First-principles data

Within r²SCAN+rVV10, an indium oxychloride/antimonene heterobilayer is found to have an interlayer adhesion energy of 9.01 meV/Å^2, an interlayer distance d of 3.60 Å and an interface dipole of 0.0657 eV.
Within r²SCAN+rVV10, PtTeS on Mo0.75W0.25S2 is found to have an interlayer adhesion energy of 16.6 meV/Å^2, an interlayer distance d of 3.31 Å and an interface dipole of 0.119 eV.
a W0.75Mo0.25Te2/hafnium disulfide heterobilayer was studied in r²SCAN+rVV10 (remark: unreliable, as it has next to no gap), where its interlayer adhesion energy equals 15.8 meV/Å^2, its interlayer distance d equals 3.59 Å and its interface dipole equals -0.166 eV.
a zirconium nitride iodide/In2Se3-tet heterobilayer was studied in r²SCAN+rVV10, where its interlayer adhesion energy equals 13.2 meV/Å^2, its interlayer distance d equals 3.65 Å and its interface dipole equals -0.0653 eV.
Within r²SCAN+rVV10, HfSSe on MoSeTe (remark: unreliable, as it has next to no gap) is found to have an interlayer adhesion energy of 15.8 meV/Å^2, an interlayer distance d of 3.67 Å and an interface dipole of 0.156 eV.
an yttrium oxyiodide/arsenene heterobilayer was studied in r²SCAN+rVV10, where its interlayer adhesion energy equals 10.6 meV/Å^2, its interlayer distance d equals 3.84 Å and its interface dipole equals -0.109 eV.
HfS2 on WSTe was studied in r²SCAN+rVV10 (remark: unreliable, as it has next to no gap), where its interlayer adhesion energy equals 16.8 meV/Å^2, its interlayer distance d equals 3.62 Å and its interface dipole equals 0.638 eV.
Within r²SCAN+rVV10, Mo0.25W0.75Te2 on SnS2 (remark: unreliable, as it has next to no gap) is found to have an interlayer adhesion energy of 14.8 meV/Å^2, an interlayer distance d of 3.66 Å and an interface dipole of -0.122 eV.
phosphorene on ZrSSe was studied in r²SCAN+rVV10, where its interlayer adhesion energy equals 16.7 meV/Å^2, its interlayer distance d equals 3.40 Å and its interface dipole equals -0.0888 eV.
a HfSSe/molybdenum sulfide selenide heterobilayer was studied in r²SCAN+rVV10, where its interlayer adhesion energy equals 15.6 meV/Å^2, its interlayer distance d equals 3.42 Å and its interface dipole equals -0.00905 eV.
a Sb2Te2Se/bismuth telluride heterobilayer was studied in r²SCAN+rVV10, where its interlayer adhesion energy equals 14.9 meV/Å^2, its interlayer distance d equals 3.56 Å and its interface dipole equals 0.0191 eV.
Mo0.25W0.75Te2 on In2Se3-oct was studied in r²SCAN+rVV10 (remark: unreliable, as it has next to no gap), where its interlayer adhesion energy equals 15.7 meV/Å^2, its interlayer distance d equals 3.64 Å and its interface dipole equals -0.336 eV.
ZrS2 on PbI2 was studied in r²SCAN+rVV10, where its interlayer adhesion energy equals 10.5 meV/Å^2, its interlayer distance d equals 3.52 Å and its interface dipole equals 0.0870 eV.
Within r²SCAN+rVV10, a zirconium triselenide/gallium(II) sulfide heterobilayer is found to have an interlayer adhesion energy of 14.4 meV/Å^2, an interlayer distance d of 3.51 Å and an interface dipole of 0.0153 eV.
Within r²SCAN+rVV10, a MoTeSe/gallium selenide heterobilayer is found to have an interlayer adhesion energy of 14.6 meV/Å^2, an interlayer distance d of 3.55 Å and an interface dipole of 0.0419 eV.
a Bi2Te2S/molybdenum trioxide heterobilayer was studied in r²SCAN+rVV10 (remark: unreliable, as it has next to no gap), where its interlayer adhesion energy equals 12.1 meV/Å^2 and its interlayer distance d equals 3.11 Å.